DFT results

Calculations on the I₄In₂Sr(1 0 0) surface in C2/m (t_film = 18.2 Å) with DFT (LDA) (remark: doubtful: it includes the strain energy of another functional's geometry) yield a specific surface energy of 0.10 J m-2.